Simulation summary

InGaZnO4 in a low-density amorphous state at 5.53 g/cm³, Ga atom (bonded to 4 O; 3.88 Å from the defect) at an O vacancy (charge 0; the missing O was bonded to 2 Ga and 2 Zn; nearest metals Ga at 1.2 Å, Zn at 1.8 Å, Zn at 1.9 Å, Ga at 2.6 Å and Ga at 2.9 Å); DFT-r2SCAN (remark: not checked against measurements; a learned potential made the glass; with the core hole its sign may differ); initial-state Ga 1s core-level binding energy shift relative to the Ga average in the defect-free film 0.18 eV; initial-state contribution to the Ga 1s binding energy shift, referenced to the same atom with no defect present 0.17 eV